amorphous InGaZnO$_{4}$ quenched at 3 K/ps, Ga atom (bonded to 4 O; 2.46 Å from the defect) at interstitial H (charge -1; as H on metal; nearest metals Zn at 1.5 Å, Ga at 2.5 Å, Ga at 2.7 Å, In at 2.9 Å and Ga at 3.0 Å) / DFT-r2SCAN (remark: such values missed their lab check; a learned potential made the glass; usually not the lowest form at this charge; includes a lasting rearrangement of the glass; the sign means little, as η is near 1) / quadrupole coupling C_Q of ⁷¹Ga: 29.4 MHz / field-gradient asymmetry η: 0.94